DFT results

TaNb3As4 (space group C2) by DFT (r2SCAN) -> ΔE_f -0.76 eV atom⁻¹
V4GaSiC2 (space group P-6m2) by RPA@r²SCAN -> ΔE_f -0.55 eV atom⁻¹
Hf4C3N (space group Pm-3m) by BEEF-vdW -> ΔE_f -1.23 eV atom⁻¹
Rb5CuO2Te (space group P4/mmm) by mBEEF -> ΔE_f -1.20 eV atom⁻¹
Ti3Se (space group Cmcm) by DFT (r2SCAN) -> ΔE_f -0.71 eV atom⁻¹
AuCN (gold(I) cyanide) (space group P6mm) by SevenNet-l3i5+D3(BJ) (machine-learned potential) -> ΔE_f 0.38 eV atom⁻¹
LaPdSb (lanthanum palladium antimonide) (space group F-43m) by DFT (r2SCAN) -> ΔE_f -1.26 eV atom⁻¹
Y2Sc2CAs2 (space group I4/mmm) by SCAN (remark: doubtful: it includes the strain energy of another functional's geometry) -> ΔE_f -1.20 eV atom⁻¹
Zn4SSe2Te (space group P-4m2) by WC (remark: doubtful: it includes the strain energy of another functional's geometry) -> ΔE_f -0.62 eV atom⁻¹
PbZnS2 (lead zinc sulfide) (space group R-3m) by MS2 (remark: doubtful: it includes the strain energy of another functional's geometry) -> ΔE_f -0.46 eV atom⁻¹
WOBr2I2 (space group C2/m) by r²SCAN+rVV10 -> ΔE_f -1.06 eV atom⁻¹
Al2O3 (space group P63/mmc) by DFT (r2SCAN) -> ΔE_f -3.21 eV atom⁻¹ [measured: Al2O3 (phase not stated): formation enthalpy -1676 kJ/mol (298.15 K)]
Cd3Zn2Te5 (space group I-4m2) by DFT (LDA) (remark: doubtful: it includes the strain energy of another functional's geometry) -> ΔE_f -0.33 eV atom⁻¹
LuScCCl2 (space group P2/m) by r²SCAN+D3(BJ) -> ΔE_f -1.89 eV atom⁻¹
LuNbS2O2 (space group C2) by SevenNet-l3i5+D3(BJ) (machine-learned potential) -> ΔE_f -2.16 eV atom⁻¹
TlCdInI3Br3 (space group P1) by DFT (r2SCAN) -> ΔE_f -0.99 eV atom⁻¹
Al2B2AsBi3 (space group C2) by hybrid DFT (HSE06) -> ΔE_f 0.32 eV atom⁻¹
In3AsO4 (space group P63) by DFT (PBEsol) -> ΔE_f -1.03 eV atom⁻¹
intermetallic Cu3Ag (space group I4/mmm) by RPA@r²SCAN -> ΔE_f 0.07 eV atom⁻¹
Hf2ZrGa3Al6 (space group Fmmm) by DFT (r2SCAN) -> ΔE_f -0.48 eV atom⁻¹
Ba2AgAuAs2 (barium silver gold arsenide) (space group P-6m2) by vdW-DF-C09 -> ΔE_f -0.93 eV atom⁻¹
CaSiAs2 (space group I-42d) by DFT (LDA) -> ΔE_f -0.59 eV atom⁻¹
Al5As2Bi3 (space group R3m) by SG4 -> ΔE_f 0.03 eV atom⁻¹
Rb3YI6 (space group R-3) by DFT (r2SCAN) -> ΔE_f -1.85 eV atom⁻¹